crystal & space group & case & theory & electron effective mass [m_e] \\
\hline
InAl$_2$YN$_4$ & I$\bar{4}$m2 & - & PBEsol & 0.16 \\
SnGeO4 & P-421m & - & WC & 0.17 \\
Sr3Zr2SnO9 & P4/mmm & - & AM05 & 0.42 \\
GaPO4 & C2221 & +1.6% uniaxial strain along [010] & LDA & 0.55 \\
Al7Ga2P3As6 & Cm & -1.5% uniaxial strain along [100] & LDA & 0.33 \\
ordered In$_{0.5}$Ga$_{0.5}$S$_{0.5}$Se$_{0.5}$ & P$\bar{6}$m2 & - & LDA & 0.11 \\
CdP$_2$ & P2$_1$/c & - & r2SCAN & 0.24 \\
ScBO$_3$ & R$\bar{3}$c & on the lattice of AlBO3 & PBEsol+U & 1.05 \\